Calculated properties

monoclinic CuAu3Ge (space group P21/m); r²SCAN; E_f: 0.07 eV per atom
Sr2GaSnS5 (space group Cmc21); r²SCAN; E_f: -1.44 eV per atom
Sr3CaI2Br6 (space group C2/m); r²SCAN+rVV10; E_f: -2.22 eV per atom
monoclinic C19H17N (space group P21); r²SCAN+rVV10; E_f: 0.00 eV per atom
C11H12N2OS (space group P-1); r²SCAN+rVV10; E_f: -0.15 eV per atom
monoclinic AgAu2Zn2 (space group C2/m); r²SCAN; E_f: -0.17 eV per atom
monoclinic C7H6BNO2 (space group P21/c); r²SCAN+rVV10; E_f: -0.37 eV per atom
monoclinic Hf2Se3 (space group Cc); r²SCAN; E_f: -1.45 eV per atom